First-principles data

We ran r2SCAN on Ni3RhPt2 [P4/mmm] and found that its formation energy per atom is -0.07 eV/atom.